Calculated properties

[r2SCAN] tetragonal Sc₂HfP₂ (space group P4/mbm, tetragonal), (100) surface plane, 13.8 Å film: average nearest-neighbor distance = 2.633 Å, geometric slab thickness excluding atomic radii = 12.57 Å, closest atom–atom distance = 2.544 Å
[PBEsol] Mg₆Pt₅Ag, (001)-oriented film, about 14 Å thick ({101} on the underlying tetragonal axes), with Zn for the outermost Mg: average nearest-neighbor distance = 2.683 Å, vertical height h between the lowest and highest atoms = 11.37 Å, distance from a substituted site to the nearest host atom in the film = 2.688 Å
[r2SCAN] tetragonal MoRu₃Si₂ (space group P4/mmm, tetragonal), (110) surface plane, 8.1 Å film: average nearest-neighbor distance = 2.478 Å, geometric slab thickness excluding atomic radii = 6.290 Å, closest atom–atom distance = 2.416 Å
[r2SCAN] CrB-type tantalum monoboride, (100) surface plane, 9.8 Å film: average nearest-neighbor distance = 2.089 Å, geometric slab thickness excluding atomic radii = 8.023 Å, closest atom–atom distance = 1.790 Å
[PBEsol] tetragonal ZrV₂B₂ (space group I4/mmm, tetragonal), (100) surface plane, 8.5 Å film: average nearest-neighbor distance = 2.099 Å, geometric slab thickness excluding atomic radii = 6.803 Å, closest atom–atom distance = 1.702 Å
[PBEsol] monoclinic Co₇Ge₃ (space group C2/m, monoclinic), (110) surface plane, 14.3 Å film: average nearest-neighbor distance = 2.338 Å, geometric slab thickness excluding atomic radii = 13.15 Å, closest atom–atom distance = 2.274 Å
[PBEsol] Ti₂TaIr, (110)-oriented film, about 9 Å thick, with Co for the outermost Ir: average nearest-neighbor distance = 2.550 Å, vertical height h between the lowest and highest atoms = 6.530 Å, distance from a substituted site to the nearest host atom in the film = 2.405 Å
[rev-vdW-DF2] triclinic ordered ReS₁.₅Se₀.₅ (space group P1̄, triclinic), two-dimensional structure, 2 layers: average nearest-neighbor distance = 2.391 Å, vertical height h between the lowest and highest atoms = 9.717 Å, mean interlayer distance = 6.175 Å
[r2SCAN+D3(BJ)] orthorhombic TaMoSe₄ (space group Pmma, orthorhombic), two-dimensional structure, 2 layers: average nearest-neighbor distance = 2.550 Å, vertical height h between the lowest and highest atoms = 9.784 Å, mean interlayer distance = 6.447 Å
[r2SCAN] tetragonal ScTiP (space group P4/nmm, tetragonal), (101) surface plane, 13.1 Å film: average nearest-neighbor distance = 2.626 Å, geometric slab thickness excluding atomic radii = 12.02 Å, closest atom–atom distance = 2.560 Å
[r2SCAN] B2 ScAu, (110) surface plane, 19.0 Å film (remark: doubtful: the cells may differ in a second way, such as a distortion that only some of them made, so their differences needn't come from the stated change): average nearest-neighbor distance = 2.860 Å, closest atom–atom distance = 2.800 Å
[r2SCAN] Ba2GaSn6 (space group Fm-3m), (110) surface, 14.4 Å film: average nearest-neighbor distance = 3.094 Å, geometric slab thickness excluding atomic radii = 13.69 Å, closest atom–atom distance = 2.881 Å
[PBEsol] CmCl3 (space group P63/m), (0001) surface, 8.2 Å film: average nearest-neighbor distance = 2.705 Å, geometric slab thickness excluding atomic radii = 6.673 Å, closest atom–atom distance = 2.684 Å
[r2SCAN] Ag5Cu2 (space group C2/m), (100) surface, 9.5 Å film: average nearest-neighbor distance = 2.647 Å, geometric slab thickness excluding atomic radii = 8.861 Å, closest atom–atom distance = 2.574 Å
[r2SCAN] monoclinic Ta₃Mo (space group P2₁/m, monoclinic), (010) surface plane, 6.9 Å film: average nearest-neighbor distance = 2.712 Å, geometric slab thickness excluding atomic radii = 4.600 Å, closest atom–atom distance = 2.694 Å
[PBEsol] manganese aluminum (MnAl), (100)-oriented film, about 8 Å thick (on the ordered crystal's own axes), with Sn for the outermost Al: average nearest-neighbor distance = 2.610 Å, vertical height h between the lowest and highest atoms = 7.682 Å, distance from a substituted site to the nearest host atom in the film = 2.708 Å
[r2SCAN] monoclinic Ga₆PAs₅ (space group Cm, monoclinic), (010) surface plane, 6.0 Å film: average nearest-neighbor distance = 2.408 Å, geometric slab thickness excluding atomic radii = 4.449 Å, closest atom–atom distance = 2.379 Å
[PBEsol] monoclinic In₃Ga₂Sn₂ (space group C2/m, monoclinic), (110) surface plane, 9.1 Å film: average nearest-neighbor distance = 2.873 Å, geometric slab thickness excluding atomic radii = 7.144 Å, closest atom–atom distance = 2.713 Å
[PBEsol] Pt2NiAg, (11-20) film, about 8 Å thick, with Au for the outermost Ag: average nearest-neighbor distance = 2.563 Å, vertical height h between the lowest and highest atoms = 7.048 Å, distance from a substituted site to the nearest host atom in the film = 2.719 Å
[r2SCAN] orthorhombic Ta₅Pd (space group Cmmm, orthorhombic), (100) surface plane, 4.6 Å film: average nearest-neighbor distance = 2.708 Å, geometric slab thickness excluding atomic radii = 2.310 Å, closest atom–atom distance = 2.642 Å
[r2SCAN] HfCoAs (space group Pnma), (100) surface, 9.6 Å film: average nearest-neighbor distance = 2.419 Å, geometric slab thickness excluding atomic radii = 9.359 Å, closest atom–atom distance = 2.244 Å
[r2SCAN] tetragonal YCu₂Ga₂ (space group P4/nmm, tetragonal), (100) surface plane, 4.0 Å film: average nearest-neighbor distance = 2.520 Å, geometric slab thickness excluding atomic radii = 2.417 Å, closest atom–atom distance = 2.433 Å
[r2SCAN] orthorhombic Mg₂Y₂Cu (space group Ibam, orthorhombic), (100) surface plane, 9.5 Å film: average nearest-neighbor distance = 2.801 Å, geometric slab thickness excluding atomic radii = 8.325 Å, closest atom–atom distance = 2.570 Å
[r2SCAN] tetragonal PtCu₈ (space group I4/mmm, tetragonal), (001) surface plane, 3.6 Å film: average nearest-neighbor distance = 2.464 Å, geometric slab thickness excluding atomic radii = 1.756 Å, closest atom–atom distance = 2.451 Å
[r2SCAN] rhombohedral Sc₂Pd₃Sn₂ (space group R3m, rhombohedral), (112̄0) surface plane, 6.8 Å film: average nearest-neighbor distance = 2.711 Å, geometric slab thickness excluding atomic radii = 4.890 Å, closest atom–atom distance = 2.611 Å
[PBEsol] MgScZr₂, (110)-oriented film, about 9 Å thick, with Li for the outermost Mg: average nearest-neighbor distance = 3.006 Å, vertical height h between the lowest and highest atoms = 6.915 Å, distance from a substituted site to the nearest host atom in the film = 3.114 Å
[HSE06] Cu3O2F2 (space group P21/c), (010) surface, 12.0 Å film: average nearest-neighbor distance = 1.901 Å, geometric slab thickness excluding atomic radii = 10.80 Å, closest atom–atom distance = 1.803 Å
[PBEsol] tetragonal MgNbCo₂ (space group P4/mmm, tetragonal), (110) surface plane, 8.6 Å film: average nearest-neighbor distance = 2.485 Å, geometric slab thickness excluding atomic radii = 6.784 Å, closest atom–atom distance = 2.356 Å
[PBEsol] Ta2Co6B (space group Fm-3m), (111) surface, 4.2 Å film: average nearest-neighbor distance = 2.031 Å, geometric slab thickness excluding atomic radii = 2.125 Å, closest atom–atom distance = 1.916 Å
[r2SCAN] orthorhombic CoNi₃Al₃ (space group Imm2, orthorhombic), (100) surface plane, 4.0 Å film: average nearest-neighbor distance = 2.402 Å, geometric slab thickness excluding atomic radii = 2.853 Å, closest atom–atom distance = 2.155 Å
[r2SCAN+D3(BJ)] monoclinic CuSe₂Cl (space group P2₁/c, monoclinic), two-dimensional structure, 3 layers: average nearest-neighbor distance = 2.284 Å, vertical height h between the lowest and highest atoms = 13.00 Å, mean interlayer distance = 5.076 Å
[PBEsol] tricopper silicide (Cu₃Si), (0001)-oriented film, about 8 Å thick, with Au for the outermost Cu: average nearest-neighbor distance = 2.550 Å, vertical height h between the lowest and highest atoms = 7.195 Å, distance from a substituted site to the nearest host atom in the film = 2.599 Å